Simulation summary

- 4H-SiC (P63mc) with Ga on 2.08% of the C sites (1.0×10²¹ cm⁻³), periodic array of neutral dopants, site beside 4 Si (hexagonal), at the undoped r2SCAN lattice, site symmetry 3m, no spin-orbit coupling: TASK on r²SCAN geometries (remark: not checked against measurements; another form is close in energy, and other methods may prefer it; the valence band edge is ill-defined) calculated mean energy of the second-lowest minority-spin impurity band in the gap (above the valence band edge) 1.17 eV, calculated bottom of the second-lowest minority-spin impurity band in the gap (above the valence band edge) 1.08 eV, calculated top of the second-lowest minority-spin impurity band in the gap (above the valence band edge) 1.25 eV, filling of the second-lowest minority-spin impurity band in the gap 50 %, share on Ga of the second-lowest minority-spin impurity band in the gap 31 %, contribution of the neighbors of Ga to the second-lowest minority-spin impurity band in the gap 25 %
- hexagonal SiC (4H, P6₃mc) with 3.0×10²¹ Ga atoms/cm³ occupying 6.25% of the C positions, neutral dopant in a periodic supercell, hexagonal site with 4 Si neighbors, undoped r2SCAN lattice parameters, 3m site symmetry, without SOC: HSE06 on r²SCAN geometries (remark: not checked against measurements; another form is close in energy, and other methods may prefer it; the valence band edge is ill-defined) calculated mean energy of the second-lowest minority-spin impurity band in the gap (above the valence band edge) 1.11 eV, calculated bottom of the second-lowest minority-spin impurity band in the gap (above the valence band edge) 0.56 eV, calculated top of the second-lowest minority-spin impurity band in the gap (above the valence band edge) 2.96 eV, filling of the second-lowest minority-spin impurity band in the gap 89 %, share on Ga of the second-lowest minority-spin impurity band in the gap 32 %, contribution of the neighbors of Ga to the second-lowest minority-spin impurity band in the gap 27 %